Simulation summary

AgAu₈Pd₂ [#12] | PBEsol | K_0: 175 GPa
BaGeOsO₆(11-20) [#149], 5.2 Å thick | vdW-DF3-opt1 (remark: doubtful: it includes the strain energy of another functional's geometry) | surface formation energy: 0.52 J/m²
ordered HgSe₀.₅Te₀.₅(100) [#31], 4.5 Å thick | LDA (remark: doubtful: it includes the strain energy of another functional's geometry) | surface formation energy: 0.23 J/m²
Al₂AuTi [#123] | PET-OMat-S (machine-learned potential) | c44: 70.26 GPa | isotropic Poisson ratio (VRH): 0.280
SnTa₈(100) [#139], 19.6 Å thick | BEEF-vdW (remark: doubtful: it includes the strain energy of another functional's geometry) | surface formation energy: 3.01 J/m²
Mg₃Ba₂Si₄ [#2], Ga_{Si} (site 2 of 4), 1/16 substitution | PBEsol | DOS near E_F (about ±0.4 eV): 0.289 states/eV per atom
Ni₃Ta₂(100) [#129], 9.4 Å thick | TM | computed bandgap energy: 0.00 eV
ordered Cs₂S₀.₅Se₀.₅ [#166] | r2SCAN | Hill-averaged shear modulus G_H: 5.39 GPa | Young's modulus E in the Hill approximation: 14.37 GPa | c11: 20.95 GPa | c12: 10.51 GPa | c13: 11.48 GPa | c33: 20.59 GPa
Ga₆In₂Se₇S [#8] | rVV10 (remark: doubtful: the gap is so narrow that the bands may be inverted) | electron effective mass m*: 0.06 m_e
In₃ZnCo₈Mn₄ [#221] | r2SCAN (remark: doubtful) | polycrystalline P-wave velocity: 5.096 km s⁻¹ | polycrystalline transverse sound velocity: 2.851 km s⁻¹ | Debye temperature from elastic constants: 401.2 K
hexagonal mercury monoxide, Co_{Hg}, x_Co = 8.33% | optPBE-vdW (remark: doubtful: the moment doesn't fit the electron count, so bands are partly filled on this k-mesh) | computed largest gap near E_F: 0.311 eV | computed occupied-unoccupied gap: 0.000 eV; vs measured: undoped HgO (Pnma): band gap 2.19 eV (photoconductivity)
NiBe₅MgO₈ [#71] | HSE12 (remark: doubtful) | electron effective mass m*: 0.86 m_e
BiSnSe₃(010) [#11], 6.0 Å thick | r²SCAN+D3(BJ)+SOC | workfunction: 5.02 eV
Ga2Al2BN5 [Imm2], Si substituting for N (site 1 of 5), 10% Si | PBEsol (remark: doubtful) | net spin magnetic moment per cell: 0.248 μB | max. atomic spin moment m_s: 0.084 μB
NiRh₂Mg(100) [#119], 3.7 Å thick | r²SCAN+rVV10 | DOS near E_F (about ±0.2 eV): 1.438 states/eV per atom
W₃Ti(010) [#71], 4.4 Å thick | HSE06 | computed bandgap energy: 0.00 eV